Simulation summary

r2SCAN run on amorphous multicomponent oxide with In, Ga and Zn cations in a mole ratio of 2:1:1, O atom (bonded to 1 In, 1 Ga and 2 Zn at 1.89 to 2.14 Å), non-defective cell, melt-quench realization 6 (remark: such values missed their lab check; a learned potential made the glass) finished: nuclear quadrupole coupling constant C_Q of ¹⁷O = 4.40 MHz, ηQ = 0.49
HSE06 on r2SCAN geometries run on amorphous In2O3, O atom (bonded to 3 In; 3.19 Å from the defect) at an O vacancy holding two H (charge 0; as two H on metals; the missing O was bonded to 4 In; nearest metals In at 2.1 Å, In at 2.4 Å, In at 2.7 Å, In at 2.8 Å and In at 3.5 Å) (remark: such values missed their lab check; a learned potential made the glass; includes a lasting rearrangement of the glass) finished: nuclear quadrupole coupling constant C_Q of ¹⁷O = 5.10 MHz
HSE06 on r2SCAN geometries run on amorphous InGaZnO4 of low density (5.53 g/cm³), O atom (bonded to 2 Ga and 1 Zn; 2.85 Å from the defect) at an O vacancy holding one H (charge +1; as H on metal; the missing O was bonded to 1 In, 2 Ga and 1 Zn; nearest metals Ga at 1.7 Å, In at 2.5 Å, Ga at 2.6 Å, Zn at 2.7 Å and Ga at 3.4 Å) (remark: such values missed their lab check; a learned potential made the glass) finished: nuclear quadrupole coupling constant C_Q of ¹⁷O = 5.41 MHz
HSE06 on r2SCAN geometries run on amorphous multicomponent oxide with In, Ga and Zn cations in a mole ratio of 5:1:3, O atom (bonded to 2 In, 1 Ga and 1 Zn; 3.21 Å from the defect) at an O vacancy holding one H (charge +1; as H on metal; the missing O was bonded to 3 In and 1 Zn; nearest metals In at 1.9 Å, In at 2.5 Å, In at 2.5 Å, Zn at 2.6 Å and In at 3.3 Å) (remark: such values missed their lab check; a learned potential made the glass; includes a lasting rearrangement of the glass) finished: nuclear quadrupole coupling constant C_Q of ¹⁷O = 1.35 MHz
HSE06 on r2SCAN geometries run on amorphous multicomponent oxide with In, Ga and Zn cations in a mole ratio of 1:1:2, O atom (bonded to 2 In, 1 Ga and 1 Zn; to 2 In and 1 Ga without the defect; 3.85 Å from the defect) at interstitial H (charge +1; as a hydroxyl; nearest metals Zn at 2.3 Å, Ga at 2.4 Å, Ga at 2.7 Å, Zn at 2.9 Å and Zn at 3.1 Å) (remark: such values missed their lab check; a learned potential made the glass; includes a lasting rearrangement of the glass) finished: nuclear quadrupole coupling constant C_Q of ¹⁷O = 2.56 MHz
LAK on r2SCAN geometries run on amorphous In-Ga-O with In:Ga = 1:5, O atom (bonded to 1 In and 3 Ga; 2.79 Å from the defect) at an O vacancy (charge 0; the missing O was bonded to 2 In and 2 Ga; nearest metals In at 2.0 Å, In at 2.0 Å, Ga at 2.1 Å, Ga at 2.5 Å and Ga at 3.1 Å) (remark: such values missed their lab check; a learned potential made the glass; the sign means little, as η is near 1) finished: nuclear quadrupole coupling constant C_Q of ¹⁷O = 2.21 MHz
LAK on r2SCAN geometries run on amorphous In-Zn-O with In:Zn = 1:5, O atom (bonded to 1 In and 3 Zn; 3.04 Å from the defect) at an O vacancy holding one H (charge -1; as H on metal; the missing O was bonded to 1 In and 3 Zn; nearest metals Zn at 1.8 Å, Zn at 2.2 Å, In at 2.3 Å, Zn at 2.5 Å and Zn at 3.1 Å) (remark: such values missed their lab check; a learned potential made the glass; it may ionize in a larger cell; metals trap two of the electrons, and in HSE06 such forms are almost never as stable as charge +1) finished: nuclear quadrupole coupling constant C_Q of ¹⁷O = -2.52 MHz
r2SCAN run on amorphous In-Ga-O with In:Ga = 1:1, O atom (bonded to 2 In and 1 Ga; 3.25 Å from the defect) at interstitial H (charge -1; as a hydroxyl; nearest metals In at 2.7 Å, In at 2.7 Å, Ga at 2.9 Å, In at 3.0 Å and In at 3.0 Å) (remark: such values missed their lab check; a learned potential made the glass; metals trap two of the electrons, and in HSE06 such forms are almost never as stable as charge +1) finished: nuclear quadrupole coupling constant C_Q of ¹⁷O = 5.25 MHz, ηQ = 0.36
LAK on r2SCAN geometries run on amorphous In-Zn-O with In:Zn = 1:3, O atom (bonded to 1 In and 3 Zn; 2.46 Å from the defect) at interstitial H (charge +1; as a hydroxyl; nearest metals Zn at 2.4 Å, Zn at 2.4 Å, Zn at 2.5 Å, Zn at 2.9 Å and Zn at 2.9 Å) (remark: such values missed their lab check; a learned potential made the glass) finished: nuclear quadrupole coupling constant C_Q of ¹⁷O = -1.04 MHz
r2SCAN with semicore states run on amorphous multicomponent oxide with In, Ga and Zn cations in a mole ratio of 3:1:2, O atom (bonded to 2 In and 1 Ga at 1.85 to 2.14 Å), non-defective cell, melt-quench realization 1 (remark: such values missed their lab check; a learned potential made the glass) finished: nuclear quadrupole coupling constant C_Q of ¹⁷O = 4.86 MHz
r2SCAN run on amorphous multicomponent oxide with In, Ga and Zn cations in a mole ratio of 4:2:3, O atom (bonded to 1 In, 1 Ga and 2 Zn at 1.91 to 2.21 Å), non-defective cell, melt-quench realization 2 (remark: such values missed their lab check; a learned potential made the glass) finished: nuclear quadrupole coupling constant C_Q of ¹⁷O = 2.63 MHz, ηQ = 0.84
HSE06 on r2SCAN geometries run on amorphous multicomponent oxide with In, Ga and Zn cations in a mole ratio of 2:1:2, O atom (bonded to 3 In at 2.11 to 2.15 Å), non-defective cell, melt-quench realization 1 (remark: such values missed their lab check; a learned potential made the glass) finished: nuclear quadrupole coupling constant C_Q of ¹⁷O = 4.53 MHz
r2SCAN run on amorphous Ga2O3, O atom (bonded to 3 Ga at 1.83 to 1.96 Å), defect-free, quenched sample 3 (remark: such values missed their lab check; a learned potential made the glass) finished: nuclear quadrupole coupling constant C_Q of ¹⁷O = 5.70 MHz, ηQ = 0.47
LAK on r2SCAN geometries run on amorphous multicomponent oxide with In, Ga and Zn cations in a mole ratio of 5:1:6, O atom (bonded to 2 In and 2 Zn; 2.68 Å from the defect) at an O vacancy holding two H (charge 0; as two H on metals; the missing O was bonded to 2 In and 1 Ga; nearest metals Ga at 1.8 Å, In at 2.1 Å, Zn at 3.0 Å, In at 3.2 Å and Zn at 3.4 Å) (remark: such values missed their lab check; a learned potential made the glass; includes a lasting rearrangement of the glass) finished: nuclear quadrupole coupling constant C_Q of ¹⁷O = -2.31 MHz
HSE06 on r2SCAN geometries run on amorphous multicomponent oxide with In, Ga and Zn cations in a mole ratio of 1:1:4, O atom (bonded to 3 In and 1 Zn; 2.88 Å from the defect) at interstitial H (charge -1; as H on metal; nearest metals In at 1.8 Å, In at 2.0 Å, Zn at 3.0 Å, Zn at 3.0 Å and Zn at 3.2 Å) (remark: such values missed their lab check; a learned potential made the glass; usually not the lowest form at this charge; includes a lasting rearrangement of the glass) finished: nuclear quadrupole coupling constant C_Q of ¹⁷O = 2.46 MHz
HSE06 on r2SCAN geometries run on amorphous multicomponent oxide with In, Ga and Zn cations in a mole ratio of 1:4:1, O atom (bonded to 2 In, 1 Ga and 1 Zn; to 1 In, 1 Ga and 1 Zn without the defect; 2.54 Å from the defect) at an O vacancy holding one H (charge -1; as H on metal; the missing O was bonded to 1 In and 2 Ga; nearest metals Ga at 1.5 Å, In at 1.6 Å, Ga at 2.3 Å, Ga at 3.3 Å and Zn at 3.6 Å) (remark: such values missed their lab check; a learned potential made the glass; metals trap two of the electrons, and in HSE06 such forms are almost never as stable as charge +1) finished: nuclear quadrupole coupling constant C_Q of ¹⁷O = -4.18 MHz
r2SCAN run on amorphous In-Ga-Zn oxide (In:Ga:Zn = 1:2:1), O atom (bonded to 2 In and 1 Ga; 3.07 Å from the defect) at an O vacancy holding one H (charge -1; as H on metal; the missing O was bonded to 3 In and 1 Ga; nearest metals Ga at 2.3 Å, In at 2.3 Å, In at 2.4 Å, In at 2.5 Å and Zn at 3.1 Å) (remark: such values missed their lab check; a learned potential made the glass; it may ionize in a larger cell; metals trap two of the electrons, and in HSE06 such forms are almost never as stable as charge +1; includes a lasting rearrangement of the glass) finished: nuclear quadrupole coupling constant C_Q of ¹⁷O = 5.17 MHz, ηQ = 0.39
HSE06 on r2SCAN geometries run on amorphous multicomponent oxide with In, Ga and Zn cations in a mole ratio of 2:2:1, O atom (bonded to 2 Ga and 1 Zn; 2.99 Å from the defect) at interstitial H (charge -1; as a hydroxyl; nearest metals Ga at 2.6 Å, In at 2.6 Å, Ga at 2.6 Å, In at 2.7 Å and Ga at 3.1 Å) (remark: such values missed their lab check; a learned potential made the glass; it may ionize in a larger cell; metals trap two of the electrons, and in HSE06 such forms are almost never as stable as charge +1) finished: nuclear quadrupole coupling constant C_Q of ¹⁷O = 6.12 MHz
r2SCAN run on amorphous In-Ga-O with In:Ga = 3:1, O atom (bonded to 3 In and 1 Ga; 3.08 Å from the defect) at an O vacancy (charge 0; the missing O was bonded to 1 In and 2 Ga; nearest metals Ga at 1.5 Å, In at 1.9 Å, Ga at 2.4 Å, Ga at 2.7 Å and Ga at 3.5 Å) (remark: such values missed their lab check; a learned potential made the glass) finished: nuclear quadrupole coupling constant C_Q of ¹⁷O = 2.68 MHz, ηQ = 0.47
r2SCAN run on amorphous In-Ga-O with In:Ga = 1:2, O atom (bonded to 1 In and 2 Ga; 2.83 Å from the defect) at interstitial H (charge -1; as H on metal; nearest metals Ga at 1.8 Å, In at 1.9 Å, In at 2.7 Å, Ga at 2.9 Å and Ga at 3.4 Å) (remark: such values missed their lab check; a learned potential made the glass; usually not the lowest form at this charge) finished: nuclear quadrupole coupling constant C_Q of ¹⁷O = 4.26 MHz, ηQ = 0.62
HSE06 on r2SCAN geometries run on amorphous multicomponent oxide with In, Ga and Zn cations in a mole ratio of 1:3:6, O atom (bonded to 1 Ga and 3 Zn at 1.88 to 2.05 Å), non-defective cell, melt-quench realization 2 (remark: such values missed their lab check; a learned potential made the glass) finished: nuclear quadrupole coupling constant C_Q of ¹⁷O = 3.14 MHz
r2SCAN run on amorphous Ga-Zn-O with Ga:Zn = 1:1, O atom (bonded to 1 Ga and 2 Zn; to 2 Ga and 1 Zn without the defect; 1.51 Å from the defect) at interstitial H (charge -1; as a hydroxyl; nearest metals Ga at 2.2 Å, Ga at 2.4 Å, Zn at 2.4 Å, Zn at 2.6 Å and Zn at 2.7 Å) (remark: such values missed their lab check; a learned potential made the glass; metals trap two of the electrons, and in HSE06 such forms are almost never as stable as charge +1; includes a lasting rearrangement of the glass) finished: nuclear quadrupole coupling constant C_Q of ¹⁷O = -2.94 MHz, ηQ = 0.83
HSE06 on r2SCAN geometries run on amorphous multicomponent oxide with In, Ga and Zn cations in a mole ratio of 1:3:2, O atom (bonded to 1 In and 2 Ga; 2.24 Å from the defect) at an O vacancy (charge +2; the missing O was bonded to 1 In and 3 Ga; nearest metals Ga at 2.2 Å, In at 2.3 Å, Ga at 2.5 Å, Ga at 2.6 Å and Ga at 3.0 Å) (remark: such values missed their lab check; a learned potential made the glass) finished: nuclear quadrupole coupling constant C_Q of ¹⁷O = 6.15 MHz
HSE06 on r2SCAN geometries run on amorphous multicomponent oxide with In, Ga and Zn cations in a mole ratio of 10:1:1, O atom (bonded to 2 In and 1 Ga; 3.03 Å from the defect) at interstitial H (charge -1; as H on metal; nearest metals In at 1.9 Å, In at 2.0 Å, Ga at 2.8 Å, Ga at 3.0 Å and In at 3.1 Å) (remark: such values missed their lab check; a learned potential made the glass; usually not the lowest form at this charge) finished: nuclear quadrupole coupling constant C_Q of ¹⁷O = 2.63 MHz